r²SCAN+rVV10//rev-vdW-DF2 run on adsorbed Ru(C6H6) on Ru(0001) (remark: the same calculation in rev-vdW-DF2 missed its lab check) finished: formation energy referenced to solid Ru and gas-phase CH4 and H2 = 6.31 eV
r²SCAN+rVV10 run on amorphous InGaZnO4 (6.9 OH/nm²), etch step *In + *OH + HF(g) → *In-F + H2O(g) (HF turning OH into H2O, with its F going to In), surface unit cell of 1.16 nm² (remark: one patch of a glass that a learned potential made; the saddle covers only a later part of the step; the surface is metastable, as it has a lower form) finished: TS Bader partial charge on the reacting In atom = 2.00 e, TS Bader partial charge on the reacting Zn atom = 1.33 e, TS Bader partial charge on the reacting O atom = -1.26 e, TS Bader partial charge on the reacting F atom = -0.82 e, TS Bader partial charge on the reacting H atom = 0.66 e
r²SCAN-D4//ωB97X-D3(BJ) run on the gas-phase dissociative ionization e⁻ + TaCl4(NMe2) → TaCl4 + NMe2⁺ + 2 e⁻ (remark: not checked against measurements; a ground state's spin is unsure; the ion is taken intact, though it has a lower isomer) finished: 0 K thermochemical threshold energy = 11.75 eV
DFT (PBEsol) run on pseudomorphic Mo/Au(100) (remark: the same calculation in r2SCAN+rVV10 missed its lab check on wetting) finished: energy per atom to add ML 1, referenced to strain-free bulk metal (negative if wetting) = 1.76 eV, ΔE per atom for adding monolayer 2 from unstrained bulk metal = -0.11 eV, ΔE per atom for adding monolayer 3 from unstrained bulk metal = 0.47 eV, excess surface energy of the monolayer-covered substrate over the bare substrate, bulk-metal reference = 3.38 J/m², adsorption energy per atom of the first monolayer, free-atom reference (positive = exothermic) = 5.36 eV, subsurface burial energy of the first monolayer, per atom (negative if burial is favored) = -1.22 eV
harmonic transition-state theory on rev-vdW-DF2 run on the reaction BBB* → B2* + B* on Co/Si-terminated CoSi(100) (remark: this method missed its lab check on barriers; the surface itself rearranges; an adsorbed atom has sunk below the surface; the saddle has no imaginary mode on a rigid slab) finished: log10 of the forward rate constant in s⁻¹ at 200 °C = 2.9, log10 of the forward rate constant in s⁻¹ at 300 °C = 4.7, log10 of the forward rate constant in s⁻¹ at 400 °C = 6.0
harmonic transition-state theory on RPBE//rev-vdW-DF2 run on dissociation step *Ir(PF3)2 → *Ir(PF3) + *PF3 on the (110) facet of IrAl terminated by both Al and Ir (remark: an earlier saddle may be higher) finished: log10 of the forward rate constant in s⁻¹ at 200 °C = -0.9, log10 of the forward rate constant in s⁻¹ at 300 °C = 1.4, log10 of the forward rate constant in s⁻¹ at 400 °C = 3.1, log10 of the reverse rate constant in s⁻¹ at 300 °C, per site at unit coverages = 1.9
CCSD(T)//ωB97X-D3(BJ) run on gaseous Si(SiH3)F3, name: trifluoro(silyl)silane finished: ionization energy without geometry relaxation = 11.91 eV, AIE = 10.59 eV
HSE06 ΔSCF on r²SCAN geometries run on zinc-blende GaAs [F-43m], Zr on Ga's site, charge +1, atom: As with 3 Ga at 2.48 Å and 1 Zr at 2.60 Å, 2.6 Å from the defect (remark: such values missed their lab check; one k-point can split like atoms by about 0.3 eV) finished: As 3d core-level shift (CLS) referenced to the ideal bulk crystal = 0.11 eV
r²SCAN-D4//ωB97X-D3(BJ) run on gas-phase ion-pair formation e⁻ + SiI(NMe2)2 → Si(NMe2)2⁺ + I⁻ + e⁻ (remark: not checked against measurements) finished: 0 K thermochemical threshold energy = 6.01 eV
ωB97X-D3(BJ) run on gaseous Re(NH2)⁺, sextet, cation of: amidorhenium finished: r(Re-N) = 1.887 angstrom
PBE0-D3(BJ)//ωB97X-D3(BJ) run on gas-phase dissociative ionization e⁻ + SiH2(OSiMe3) → SiH(OSiMe3)⁺ + H + 2 e⁻ (remark: not checked against measurements) finished: 0 K thermochemical threshold energy = 10.30 eV
PBE0-D3(BJ)/SMD//B3LYP-D4 run on the aqueous cleavage of the Si-C bond of SiF3-CH3 (a cluster model of a low-k organosilicate) by HF with H3O⁺, 3 further explicit waters, etchant at 1 mol/L, its parts already together, associative path (remark: this method missed its lab check) finished: ΔG‡(25 °C, largest rise from reactants or any earlier minimum) = 152.6 kJ/mol, log10 k (Eyring, per bond, k in s⁻¹, 25 °C, 1 M preassociated etchant) = -13.9
r²SCAN+rVV10 run on one H2S molecule on free-standing monolayer h-BN with a triangular nine-atom hole (six B and three N) whose 9 rim atoms each carry one H, at the transition state for permeation finished: 7th highest normal-mode frequency of the guest in the harmonic, frozen-sheet approximation = 129 cm-1
DFT-LDA run on wurtzite AlN containing 33.3 at.% gadolinium relative to total cations, (0001)-oriented film at 0% biaxial strain, single Al32Gd16N48 special quasirandom structure, monodomain (remark: not checked against measurements) finished: elastic stiffness constant C11 = 245 GPa, elastic stiffness constant C12 = 132 GPa, elastic stiffness constant C13 = 124 GPa, elastic stiffness constant C33 = 230 GPa, elastic stiffness constant C44 = 66 GPa
r²SCAN+rVV10//rev-vdW-DF2 run on CHNH* dissociation into CH* and NH* on Cu(111) (remark: the same calculation in rev-vdW-DF2 missed its lab check) finished: ETS − EIS, with the adsorbed reactant as initial state = 1.43 eV
r2SCAN meta-GGA run on low-density a-SiO2 with one extra Mg atom, q = +2, mean over supercells (remark: not checked against measurements; the glass is a bond-switching model) finished: Em (10 Å, from lowest-energy site) = 1.21 eV
r²SCAN+rVV10 run on isolated hafnium adatom on an unsupported 2H-WSe2 monolayer finished: preferred charge state when the Fermi level lies at the middle of the band gap = 1 e
HSE06 hybrid DFT run on monoclinic HfO2 [P21/c], F on O's site next to a vacancy of O, on the O site with 4 Hf neighbours at a mean 2.20 Å and the O site with 3 Hf neighbours at a mean 2.08 Å, net spin 1 μB at charge 0 and 0 μB at charge -1 (remark: such values missed their lab check) finished: ΔE_rel at q = 0, initial geometry q = -1 = 0.72 eV, SHR in charge state 0, from the geometry of charge state -1 = 19, effective phonon energy ħΩ in charge state 0, along the 0/-1 configuration coordinate = 28 meV, ΔE_rel at q = -1, initial geometry q = 0 = 0.62 eV, SHR in charge state -1, from the geometry of charge state 0 = 16, effective phonon energy ħΩ in charge state -1, along the 0/-1 configuration coordinate = 27 meV
rev-vdW-DF2 run on Ni(Me-amd)2 adsorbed on Ni-terminated δ-Ni2Si(100) (axes b < a < c) precovered with 6.4 CH3 per nm², 1.57 nm² cell, Me-amd: N,N'-dimethylacetamidinate (remark: this method missed its lab check on clean surfaces; the surface itself rearranges; the layer rearranges into a higher form than its reference, and a lower one may exist) finished: Ead (negative = bound) = -1.71 eV, ΔΔE_ads vs. clean surface (positive = weaker binding) = 2.64 eV
r2SCAN meta-GGA run on amorphous-phase In2O3, O atom (bonded to 4 In; 3.55 Å from the defect) at an O vacancy holding one H (charge +1; as H on metal; the missing O was bonded to 3 In; nearest metals In at 2.0 Å, In at 2.2 Å, In at 2.5 Å, In at 3.2 Å and In at 3.7 Å) (remark: not checked against measurements; a learned potential made the glass; without the cell's charged background, about 0.2 eV higher per unit of positive charge; with the core hole its sign may differ) finished: initial-state O 1s core-level shift (CLS) from the mean O binding energy in the defect-free film = 0.04 eV, O 1s binding energy shift in the initial-state approximation, relative to the same atom without the defect = -0.02 eV
r²SCAN on r²SCAN+rVV10 geometries run on a-SiCN:H (39 at.% H, Si36N22C28H54), one H2O molecule, at the bottleneck of one simulation cell, centered 1.94 Å from the nearest atom of the unperturbed glass, shortest guest–host contact H···H 1.90 Å (remark: not checked against measurements; the glass is a bond-switching model; for the intact gas, which may also react with the glass) finished: activation energy of permeability (peak of the lowest-barrier path across the glass, gas-phase reference) = 0.17 eV, diffusion barrier (highest point on the lowest-barrier path through the glass, relative to the lowest-energy site) = 0.65 eV
rev-vdW-DF2 run on P in place of one N atom in the top plane of the TiN(100) surface, P relaxes off the site finished: P height above the topmost atoms of the clean surface = 1.02 angstrom, off-centre displacement of the phosphorus atom = 1.02 angstrom, closest phosphorus–titanium contact distance = 2.50 angstrom, q_Bader(P) = -1.32 e, largest shift in a host atom's position = 0.12 angstrom
HSE06 ΔSCF on r²SCAN+rVV10 geometries run on SiO2(101) (α-cristobalite, single SiOH: 4.9 nm⁻²), surface O atom (bonded to Si, and to Si of the adsorbate; 0.1 Å above the adsorbate-free surface's top heavy atom) beside the adsorbed product of the step O-SiH(NMe2)2* + H → O-Si(NMe2)2* + H2 (earlier: SiH(NMe2)3 binds at O-H and loses NMe2 as HNMe2), adsorbed at an areal density of 0.61/nm² (remark: its lab check passed, but had no case like this; the product may have lower forms) finished: O 1s XPS binding energy referred to the vacuum level of the surface before adsorption and calibrated to a single measured peak = 537.62 eV, O 1s CLS relative to the substrate component = -0.33 eV
PBEsol on rescaled r²SCAN geometries run on Al [Fm-3m], cleavage on the (310) plane, with a stepped cut in a cell of 6.31 × 7.98 Å (remark: not checked against measurements) finished: work of cleavage into two relaxed surfaces with the energetically most favourable structure found at the r2SCAN level = 2.37 J/m²